First-principles data

tetragonal ordered Mg0.2Hg0.8Se [I-4m2], Zn interstitial | the study of a defect (r²SCAN+rVV10, against HSE06's band edges) | defect formation energy for a midgap Fermi level, minimized over the allowed atomic chemical potentials 0.13 eV | midgap interstitial formation energy E_form relative to the elemental phase -1.02 eV
monoclinic SnCdAg2Se2S2 [C2], Mg interstitial | the study of a defect (r²SCAN+rVV10, against HSE06's band edges) | defect formation energy for a midgap Fermi level, minimized over the allowed atomic chemical potentials 1.98 eV | midgap interstitial formation energy E_form relative to the elemental phase -1.28 eV
moganite-type AlPO4, Pd interstitial | the study of a defect (r²SCAN, against HSE06's band edges) | defect formation energy for a midgap Fermi level, minimized over the allowed atomic chemical potentials 3.61 eV | midgap interstitial formation energy E_form relative to the elemental phase 3.61 eV
cubic ordered InAs0.25P0.75 [P-43m], Cl interstitial | the study of a defect (r²SCAN+rVV10, against HSE06's band edges) | defect formation energy for a midgap Fermi level, minimized over the allowed atomic chemical potentials 2.48 eV | midgap interstitial formation energy E_form relative to the elemental phase 0.77 eV
MgZnSn2As4 [I-4], Ga on Sn's site | the study of a defect (r²SCAN+rVV10, against HSE06's band edges) | defect formation energy for a midgap Fermi level, minimized over the allowed atomic chemical potentials 0.50 eV
α-PbO2-type SnO2 [Pbcn], Rh on Sn's site | the study of a defect (r²SCAN, against HSE06's band edges) | defect formation energy for a midgap Fermi level, minimized over the allowed atomic chemical potentials 0.79 eV
6H-SiC [P63mc], Cd on Si's site | the study of a defect (r²SCAN, against HSE06's band edges) | defect formation energy for a midgap Fermi level, minimized over the allowed atomic chemical potentials 5.41 eV
monoclinic Ga4SiO8 [C2/m], F interstitial | the study of a defect (r²SCAN, against HSE06's band edges) | defect formation energy for a midgap Fermi level, minimized over the allowed atomic chemical potentials 1.88 eV | midgap interstitial formation energy E_form relative to the elemental phase -0.87 eV
monoclinic SnCdCu2Se2S2 [C2], Li interstitial | the study of a defect (r²SCAN, against HSE06's band edges) | defect formation energy for a midgap Fermi level, minimized over the allowed atomic chemical potentials 0.64 eV | midgap interstitial formation energy E_form relative to the elemental phase -1.26 eV
TiS2 [R-3m], interstitial Al | the study of a defect (r²SCAN+rVV10, against HSE06's band edges) | defect formation energy for a midgap Fermi level, minimized over the allowed atomic chemical potentials 0.77 eV | midgap interstitial formation energy E_form relative to the elemental phase -2.08 eV
triclinic ordered Sb2Se2.25S0.75 [P-1], Li interstitial | the study of a defect (r²SCAN+rVV10, against HSE06's band edges) | defect formation energy for a midgap Fermi level, minimized over the allowed atomic chemical potentials 0.41 eV | midgap interstitial formation energy E_form relative to the elemental phase -1.70 eV
triclinic CaSi2O5, Al interstitial | the study of a defect (r²SCAN, against HSE06's band edges) | defect formation energy for a midgap Fermi level, minimized over the allowed atomic chemical potentials 4.23 eV | midgap interstitial formation energy E_form relative to the elemental phase 2.48 eV
ferroelectric orthorhombic HfO2, Na interstitial | the study of a defect (r²SCAN, against HSE06's band edges) | defect formation energy for a midgap Fermi level, minimized over the allowed atomic chemical potentials 2.33 eV | midgap interstitial formation energy E_form relative to the elemental phase 2.27 eV
Zn2SiO4 phase IV, In substituting for Si | the study of a defect (r²SCAN, against HSE06's band edges, with one trapped carrier's self-interaction removed) | defect formation energy for a midgap Fermi level, minimized over the allowed atomic chemical potentials 2.84 eV
ScSeBr [Pmmn], interstitial H | the study of a defect (r²SCAN+rVV10, against HSE06's band edges) | defect formation energy for a midgap Fermi level, minimized over the allowed atomic chemical potentials 1.73 eV
β-V2Zn2O7 [C2/m], Ti substituting for vanadium | the study of a defect (r²SCAN, against HSE06's band edges, with one trapped carrier's self-interaction removed) | defect formation energy for a midgap Fermi level, minimized over the allowed atomic chemical potentials 1.02 eV | defect formation energy E_f (most stable site, EF at mid-gap, growth conditions favoring the defect) 1.02 eV
monoclinic ZrSi2O6 [C2/c], Na interstitial | the study of a defect (r²SCAN, against HSE06's band edges, with one trapped carrier's self-interaction removed) | defect formation energy for a midgap Fermi level, minimized over the allowed atomic chemical potentials -1.45 eV | midgap interstitial formation energy E_form relative to the elemental phase -2.45 eV
tetragonal Nd2SrSe4 [I-42d], As substituting for Se | the study of a defect (r²SCAN+rVV10, against HSE06's band edges) | defect formation energy for a midgap Fermi level, minimized over the allowed atomic chemical potentials 0.92 eV
beta-InSe, Ti substituting for Se | the study of a defect (r²SCAN+rVV10, against HSE06's band edges) | defect formation energy for a midgap Fermi level, minimized over the allowed atomic chemical potentials 3.05 eV
Bi4SeS5 [C2/m], interstitial Na | the study of a defect (r²SCAN+rVV10, against HSE06's band edges) | defect formation energy for a midgap Fermi level, minimized over the allowed atomic chemical potentials -1.04 eV | midgap interstitial formation energy E_form relative to the elemental phase -3.10 eV
cubic La3Sb5O12 [I-43m], Ca substituting for Sb | the study of a defect (r²SCAN, against HSE06's band edges) | defect formation energy for a midgap Fermi level, minimized over the allowed atomic chemical potentials 1.52 eV | defect formation energy E_f (most stable site, EF at mid-gap, growth conditions favoring the defect) 0.50 eV
GaTaO4 [Pnc2], Ni on Ga's site | the study of a defect (r²SCAN, against HSE06's band edges) | defect formation energy for a midgap Fermi level, minimized over the allowed atomic chemical potentials 0.30 eV
orthorhombic Ta6BaK4Si4O26 [Amm2], Ce substituting for Ta | the study of a defect (r²SCAN, against HSE06's band edges, with one trapped carrier's self-interaction removed) | defect formation energy for a midgap Fermi level, minimized over the allowed atomic chemical potentials 1.37 eV
orthorhombic Nb3GaO9 [Pmc21], F interstitial | the study of a defect (r²SCAN, against HSE06's band edges) | defect formation energy for a midgap Fermi level, minimized over the allowed atomic chemical potentials 1.79 eV | mid-gap formation enthalpy ΔHf of the F interstitial (Δμ_F = 0 relative to the element) -1.04 eV
tetragonal ordered Mg0.2Hg0.8S [I-4m2], C interstitial | the study of a defect (r²SCAN+rVV10, against HSE06's band edges) | defect formation energy for a midgap Fermi level, minimized over the allowed atomic chemical potentials 2.31 eV | midgap interstitial formation energy E_form relative to the elemental phase 2.31 eV
orthorhombic MoCu2O4 [Fddd], Cr substituting for Mo | the study of a defect (r²SCAN, against HSE06's band edges) | defect formation energy for a midgap Fermi level, minimized over the allowed atomic chemical potentials 1.13 eV
tetragonal MgAg2SiTe4 [I-42m], Cu substituting for Mg | the study of a defect (r²SCAN+rVV10, against HSE06's band edges) | defect formation energy for a midgap Fermi level, minimized over the allowed atomic chemical potentials 0.08 eV
Ba3ScBi3 [Cmce], Zn on Sc's site | the study of a defect (r²SCAN+rVV10, against HSE06's band edges, with one trapped carrier's self-interaction removed) | defect formation energy for a midgap Fermi level, minimized over the allowed atomic chemical potentials 0.41 eV | defect formation energy E_f (most stable site, EF at mid-gap, growth conditions favoring the defect) 0.41 eV
monoclinic CdCu2GeTe2Se2 [C2], Mg interstitial | the study of a defect (r²SCAN+rVV10, against HSE06's band edges) | defect formation energy for a midgap Fermi level, minimized over the allowed atomic chemical potentials 2.47 eV | midgap interstitial formation energy E_form relative to the elemental phase 0.01 eV
Gd2S3-type Y2O3, H interstitial | the study of a defect (r²SCAN, against HSE06's band edges) | defect formation energy for a midgap Fermi level, minimized over the allowed atomic chemical potentials 0.40 eV
tetragonal PdSe [P42/mbc], Cu interstitial | the study of a defect (r²SCAN, against HSE06's band edges) | defect formation energy for a midgap Fermi level, minimized over the allowed atomic chemical potentials 0.04 eV | midgap interstitial formation energy E_form relative to the elemental phase 0.02 eV
tetragonal AlIn2P3 [I-4m2], Cr substituting for In | the study of a defect (r²SCAN, against HSE06's band edges) | defect formation energy for a midgap Fermi level, minimized over the allowed atomic chemical potentials 1.42 eV | defect formation energy E_f (most stable site, EF at mid-gap, growth conditions favoring the defect) 1.42 eV